Fe2PtPd (space group I4/mmm, #139); DFT (PBEsol); N(E) within ~0.4 eV of EF 0.717 states/eV per atom; spin polarisation near the Fermi level -47.76 %; largest local spin magnetic moment μ_spin 2.962 μ_B
HfNi2Si2 (space group I4/mmm); PET-OMat-S (machine-learned potential); volume 13.5 Å³ per atom
SnGeSb4Te8, isolated sheet; DFT (PBEsol); enthalpy of formation -0.11 eV/atom
Al4TeSSe2 (space group P3m1, #156); MACE-MPA-0+D3(BJ) (machine-learned potential); enthalpy of formation -0.59 eV/atom
In5GaN6 (space group P3m1, #156), neutral missing In atom (VIn) (site 2 of 5), 36-atom cell; DFT (PBEsol); total spin magnetic moment of the cell 3 μ_B; largest local spin magnetic moment μ_spin 0.567 μ_B
CeRhAs (space group Pnma, #62), (010) face, 6.5 Å film; DFT (LDA); ionization energy 3.81 eV
Ba2CaNBi (space group P4/mmm, #123); PET-OMAD-S (machine-learned potential) (remark: doubtful: the cell and its end members may not have kept one structure); formation energy referenced to the Pm-3m phases of Ba3NBi and Ca3NBi 50.25 meV per atom
Ru2GeSi (space group P4/mmm, #123); PET-OMat-S (machine-learned potential); min. optical phonon freq. at Γ (imag. as negative) 95.17 cm⁻¹
CaGa2GeTe (space group P6_3mc, #186), (11-20) face, 4.2 Å film; DFT (PBE); ⟨dNN⟩ 2.640 angstrom; slab thickness between the outermost nuclei 2.622 angstrom; minimum nearest-neighbour distance 2.433 angstrom
Janus SnSSe (space group P3m1); revTPSS; average electron effective mass 0.31 m₀
SnBiSbTe4 (space group C2/m, #12); vdW-DF2; calculated lowest direct bandgap 0.273 eV
FeCo2Ni2 (space group C2/m, #12), (100) face, 3.5 Å film; DFT (PBEsol); N(E) within ~0.2 eV of EF 1.361 states/eV per atom; spin polarisation near the Fermi level -73.72 %; largest local spin magnetic moment μ_spin 2.730 μ_B
Ta2NbC3 (space group P-3m1); DFT (PBEsol); N(E) within ~0.4 eV of EF 0.319 states/eV per atom
CaMgC4 (space group Cm, #8); DFT (PBE); minimum nearest-neighbour distance 1.259 angstrom
GeSi5 (space group P3m1, #156); DFT (r2SCAN) (remark: doubtful: it includes the strain energy of another functional's geometry); enthalpy of formation 0.01 eV/atom
HfZrO4 (space group Pmmn, #59), (100) face, 3.6 Å film; DFT (PBE); electron affinity (EA) 2.60 eV